DFT-PBEsol run on orthorhombic V4Mo7ReN16 in Pmm2, No. 25 finished: magnetic moment per atom = 0.00 μB/atom
DFT (r2SCAN) run on orthorhombic GeSi2O2 in P2221, No. 17 finished: magnetic moment per atom = 0.00 μB/atom
DFT (r2SCAN) run on CaAg2F8 in P4/mcc finished: mass density = 4.10 g/cm3, E_compound − E_competing phases = -37 meV per atom, cohesive energy (E_coh) = 3.37 eV atom⁻¹
r2SCANh run on NH4CdCl3-type SrHfSe3 finished: theoretical VBM–CBM gap = 1.09 eV
DFT (r2SCAN) run on monoclinic YSc2Ge in P21/c, No. 14 (remark: the magnetic order is undecided) finished: largest local moment = 0.27 μB, spontaneous magnetization = 0.14 T, absolute spin polarisation at the Fermi level = 41 %, FM stabilisation energy against the most favourable competing order = 0.0 meV per magnetic atom
derived from G0W0@HSE06 run on orthorhombic ordered Hg0.5Zn0.5F2 in Cmc21, No. 36 finished: G₀W₀ quasiparticle gap opening relative to HSE06 = 1.81 eV
r2SCAN+rVV10 run on trigonal YbSiBr6 in P-3, No. 147 finished: magnetic moment per atom = 0.00 μB/atom
hybrid DFT (HSE06) run on Ba2ZnUO6 in Fm-3m finished: theoretical lowest direct bandgap = 3.62 eV
r2SCAN+rVV10 run on triclinic SnSe3 in P1, No. 1 (remark: without spin-orbit coupling) finished: theoretical VBM–CBM gap = 0.08 eV
DFT (r2SCAN) run on monoclinic Rh2Si3Bi in P21/m, No. 11 finished: mass density = 7.94 g/cm3, E_compound − E_competing phases = 198 meV per atom, cohesive energy (E_coh) = 4.90 eV atom⁻¹, electronic density of states at the Fermi level N(E_F) = 0.22 per eV per atom
DFT (r2SCAN) run on trigonal Mg5VO6 in P-3m1, No. 164 finished: E_f = -2.85 eV atom⁻¹
DFT (r2SCAN) run on SrNdCrRuO6 in P21 finished: bulk modulus K = 178 GPa
DFT (r2SCAN) run on orthorhombic ScGaHfO5 in Pnnm, No. 58 finished: mass density = 5.29 g/cm3, E_compound − E_competing phases = 95 meV per atom, cohesive energy (E_coh) = 6.62 eV atom⁻¹
r2SCAN+U run on Na2FeAlMo2O10 in P3m1 finished: volume = 13.1 Å3/atom
r2SCAN+rVV10 run on cubic Pb4OS3 in Pm-3m, No. 221 finished: mass density = 8.01 g/cm3, E_compound − E_competing phases = 204 meV per atom, cohesive energy (E_coh) = 3.68 eV atom⁻¹, electronic density of states at the Fermi level N(E_F) = 0.05 per eV per atom
r2SCAN+U run on monoclinic Na2CuCoF7 in C2/c, No. 15 finished: mass density = 3.70 g/cm3